Q: What does r²SCAN give for CaMgO2 (R-3m)?
A: The high-frequency dielectric constant is 3.38, the minimum optical vibrational frequency is 211 cm^-1 and the wavenumber of the highest vibrational mode at the Brillouin zone center with TO–LO splitting is 638 cm^-1.